Calculated properties

Q: What does MS2 give for GaSiCN in No. 156?
A: The V/N is 11.0 Å³ per atom.

Q: What does hybrid DFT (HSE06) give for Nb2RuAl3 in R-3m?
A: The theoretical energy band gap is 0.00 eV.

Q: What does r²SCAN0 give for BaNiF6 in No. 166 ([1-100] axis strained uniaxially by -1%)?
A: The theoretical minimum direct energy gap is 4.930 eV.

Q: What does DFT (PBEsol) give for Sc2SbS in No. 166?
A: The V/N is 20.4 Å³ per atom.

Task: estimate the hybrid DFT (HSE06) result for RbMnSe2 in No. 119.
Answer: theoretical energy band gap 0.00 eV

Task: estimate the rVV10 result for C2F6S in No. 11 (at p = 3 GPa).
Answer: theoretical energy band gap 4.02 eV

Task: estimate the DFT (r2SCAN) result for ordered Sc0.4Ga0.2Al0.4N in No. 160.
Answer: V/N 9.7 Å³ per atom

Q: What does r²SCAN+D3(BJ) give for KTlO in No. 166?
A: The hole conductivity effective mass (directional harmonic mean) is 2.716 m_e.

Task: estimate the MACE-MPA-0 (machine-learned potential) result for CdCu2ZnO4 in P-42m.
Answer: V/N 12.1 Å³ per atom

Q: What does optPBE-vdW give for L21 MnRh2Sn?
A: The lowest q = 0 optical phonon frequency ν_opt (minus sign if imaginary) is 150.5 1/cm.

Task: estimate the rVV10 result for PoSe2 in No. 12 (remark: doubtful: the gap is so narrow that the bands may be crossed or inverted).
Answer: theoretical energy band gap 0.11 eV

Task: estimate the DFT (PBEsol) result for GaAl3N4 in R-3m (+1.5% uniaxial strain along [1-100]) (remark: without LO-TO splitting).
Answer: highest phonon wavenumber at q = 0 (without LO–TO splitting) 798 1/cm

Q: What does DFT (r2SCAN) give for K2YO6Cl in No. 225?
A: The formation energy per atom is -1.19 eV per atom.

Q: What does hybrid DFT (HSE06) give for Cu3Au-type PdCu3?
A: The lowest q = 0 optical phonon frequency ν_opt (minus sign if imaginary) is 143.0 1/cm.

Task: estimate the DFT (r2SCAN) result for YPdAg4 in No. 160.
Answer: V/N 18.9 Å³ per atom

Task: estimate the DFT (r2SCAN) result for Ba2PbSrO4 in Cmmm (remark: doubtful).
Answer: hole conductivity effective mass (directional harmonic mean) 0.857 m_e

Task: estimate the DD-r²SCANH result for ordered Sc0.625Ga0.375N in No. 71 (at the lattice parameters of Sc5Al3N8).
Answer: theoretical minimum direct energy gap 1.767 eV

Q: What does DFT (r2SCAN) give for Ga3AlP3Sb in R3m?
A: The V/N is 22.3 Å³ per atom.

Q: What does DFT (PBEsol) give for CrNb in No. 221?
A: The elastic stiffness c44 is 42.58 GPa, the νH is 0.365, the polycrystalline longitudinal elastic wave velocity vl is 6.078 km/s, the polycrystalline transverse sound velocity is 2.805 km/s and the θD from the mean sound velocity is 387.2 K.

Task: estimate the PET-OMat-S (machine-learned potential) result for ordered Mg0.5Cd0.5GeAs2 in No. 82 (remark: without LO-TO splitting).
Answer: highest phonon wavenumber at q = 0 (without LO–TO splitting) 278 1/cm

Q: What does DFT (PBEsol) give for L12 Fe3Ge?
A: The lowest q = 0 optical phonon frequency ν_opt (minus sign if imaginary) is 173.9 1/cm.

Q: What does DFT (r2SCAN) give for CuAl2-type RhZr2?
A: The lowest q = 0 optical phonon frequency ν_opt (minus sign if imaginary) is 82.82 1/cm.

Q: What does PET-OMat-S (machine-learned potential) give for HfAg5 in No. 123 (remark: without LO-TO splitting)?
A: The highest phonon wavenumber at q = 0 (without LO–TO splitting) is 158 1/cm.

Task: estimate the PET-OMat-S (machine-learned potential) result for Li2SrI4 in No. 12.
Answer: VRH shear modulus G 4.42 GPa, VRH Young's modulus 11.52 GPa, νH 0.302, polycrystalline longitudinal elastic wave velocity vl 2.095 km/s, polycrystalline transverse sound velocity 1.117 km/s and θD from the mean sound velocity 108.0 K